Simulation summary

Crystal & System & Functional & Remark & Adsorbate binding energy Eb (more negative = stronger binding) [eV] \\
\hline
adsorbed NH3 on alpha-cristobalite SiO2(101), 4.9 single SiOH/nm² & intact molecule, surface coverage 0.61 nm^-2 & RPBE-D3//r2SCAN+rVV10 & the same calculation in r2SCAN+rVV10 missed its lab check & -0.67 \\